First-principles data

HISS run on N on O's site in amorphous In-Ga-Zn oxide (In:Ga:Zn = 1:1:2), at an O site originally bonded to Zn at 1.97 Å, In at 2.12 Å, In at 2.17 Å, In at 2.30 Å, Fermi level at the conduction band minimum, against ½N2 and ½O2 (remark: a learned potential made the glass; not checked against measurements, and a related check on crystals missed; one site in one model) finished: formation energy at charge +1 = 6.25 eV, formation energy at charge -1 = 3.47 eV
PBE0-D3(BJ)//ωB97X-D3(BJ) run on gas-phase DI process e⁻ + W(C2H4)(CO)5 → 2e⁻ + W(CO)5⁺ + C2H4 (remark: not checked against measurements) finished: 0 K thermochemical limit for the reaction = 9.81 eV
PBEsol ΔSCF on r2SCAN+rVV10 geometries run on bare Ru(0001), C atom (bonded to H, 2 C and Ru; one of 5 alike) of intact adsorbed (benzene)(1,3-cyclohexadiene)ruthenium, coverage 0.99 per nm² (remark: its lab check passed, but had no case like this; partly dissociated, with a bond stretched by over 18%; at best metastable, as a reacted form is lower) finished: C 1s core-level binding energy relative to EF (calibrated against one experimental peak) = 284.28 eV
transition-state theory on r2SCAN-D4//PBE0-D3(BJ) run on the gas-phase reaction ZrMe4 + H2O → ZrMe3(OH) + CH4 (remark: not checked against measurements; the reactants first form a complex; the barrier from the reactants' complex may be much higher) finished: log10 of the pseudo-first-order rate constant in s⁻¹ at 100 Pa of co-reactant and 200 °C = 5.3, log10 of the pseudo-first-order rate constant in s⁻¹ at 100 Pa of co-reactant and 300 °C = 4.9, log10 of the pseudo-first-order rate constant in s⁻¹ at 100 Pa of co-reactant and 400 °C = 4.7
PBEsol at r2SCAN's lattice run on alpha-Al2O3 (R-3c), C on Al's site next to a vacancy of Al, charge -3, C3 symmetry finished: interatomic distance d_C–O from the defect C, averaged over 3 adjacent O atoms = 1.385 Å
PBEsol + Boltzmann transport with electron-phonon scattering run on tetragonal HfH2 (remark: the same calculation in r2SCAN missed its lab check on Hall coefficients for a constant mean free path) finished: low-field ordinary Hall constant at 295 K for a field applied along the a direction (positive if hole-like) = -5.61 ×10⁻¹⁰ m³/C, initial slope dρ_H/dB of the ordinary Hall resistivity at 295 K for B ∥ c (negative if electron-like) = -11.8 ×10⁻¹⁰ m³/C, direction-averaged initial slope dρ_H/dB of the ordinary Hall resistivity at 295 K (negative if electron-like) = -7.68 ×10⁻¹⁰ m³/C, phonon-limited Hall mobility at 295 K from direction-averaged transport coefficients = 66 cm²/Vs
DFT-r2SCAN run on TiSi2 (Fddd), interstitial Cl, most stable site, Cl takes a site of Si and pushes that atom out, Cl next to 5 Ti and 10 Si, host Si displaced off the lattice sites, Cl taken from Cl2 gas (remark: not checked against measurements) finished: solution energy E_sol excluding zero-point energy = 3.38 eV, E_sol (with ZPE) = 3.41 eV
RPBE//r2SCAN+rVV10 run on Mo(110) + 10.7 Cl/nm² (adsorbed on the bare surface), reaction Cl(g) → Cl(surface), 0.84 nm² supercell (remark: r2SCAN+rVV10 missed its lab check) finished: average reaction energy from zero to this coverage = -3.22 eV
transition-state theory on optB88-vdW//r2SCAN+rVV10 run on a-HfO2 (6.7 OH/nm²), (cyclopentadienyl)tris(dimethylamido)hafnium adsorbed on a full inhibitor layer of butanethiol (bound by BuSH + OH* → C4H9S* + H2O; 3.3 per nm²), surface cell area 1.19 nm² (remark: not checked against measurements; one patch of a glass that a learned potential made; with estimated vibrations) finished: Arrhenius desorption activation energy of the intact molecule at 250 °C = 0.97 eV, log10 of the rate coefficient for molecular desorption in s⁻¹ at 150 °C = 7.5, log10 of the rate coefficient for molecular desorption in s⁻¹ at 250 °C = 9.8, log10 of the rate coefficient for molecular desorption in s⁻¹ at 350 °C = 11.2
DFT-r2SCAN run on interstitial H in a-InGaZnO4 at a reduced density of 5.24 g/cm³ (remark: a learned potential made the glass; the activation energy is too high, to judge by measurements) finished: standard deviation over samples of the long-range migration barrier from the deepest site, charge +1 = 0.17 eV
DFT-r2SCAN run on a-InZnO (In:Zn = 5:1), O atom (bonded to 3 In and 1 Zn; 3.35 Å from the defect) at an O vacancy holding two H (charge 0; as two H on metals; the missing O was bonded to 3 In; nearest metals In at 2.0 Å, In at 2.1 Å, In at 2.3 Å, In at 2.8 Å and In at 3.3 Å) (remark: such values missed their lab check; a learned potential made the glass; the sign means little, as η is near 1) finished: ¹⁷O C_Q = 2.13 MHz, asymmetry ηQ of the quadrupole coupling tensor = 0.92
r2SCAN+rVV10//rev-vdW-DF2 run on F adatom on Rh(111) precovered with 23.8 B atoms per nm², supercell area of 1.01 nm² (remark: the same calculation in rev-vdW-DF2 missed its lab check on clean surfaces; the surface itself rearranges; the layer has a lower arrangement that the search missed; the slab's lower magnetic state isn't used) finished: adsorbate binding energy (negative = attractive) = -5.96 eV, shift in adsorption energy vs. the clean surface (positive if weaker) = -2.21 eV
PBE0-D3(BJ)//ωB97X-D3(BJ) run on gas-phase dissociation InBr3(OMe2) → InBr3 + Me2O (remark: not checked against measurements) finished: 0 K bond dissociation energy = 0.89 eV
RPBE run on Si (Fd-3m), in tension along [210], other stresses relaxed (remark: not checked against measurements) finished: engineering tensile strain at peak stress = 22.5 %
DFT-r2SCAN run on regular Al–O bond near the interface between amorphous In3GaZn2O8 and amorphous Al2O3 on top of it, 0.1 Å into the amorphous In3GaZn2O8 from interface 1, total charge 0, reaction: Al-O + H2 → Al-H + H-O (remark: one path at one site in one model; not checked against measurements) finished: forward activation energy = 2.20 eV, barrier height for the reverse reaction = 0.97 eV, reaction energy = 1.22 eV
DFT-r2SCAN run on amorphous In-Ga-Zn oxide (In:Ga:Zn = 1:1:4), O atom (bonded to 1 In, 1 Ga and 2 Zn; 2.72 Å from the defect) at interstitial H (charge -1; as H on metal; nearest metals Zn at 1.6 Å, Zn at 2.0 Å, Zn at 2.5 Å, Zn at 2.7 Å and Zn at 3.1 Å) (remark: not checked against measurements; a learned potential made the glass; usually not the lowest form at this charge; without the cell's charged background, about 0.2 eV higher per unit of positive charge; with the core hole its sign may differ) finished: O 1s BE shift (initial state only) vs. mean O BE of the defect-free film = 0.27 eV, change in the atom's initial-state O 1s binding energy on introducing the defect = -0.11 eV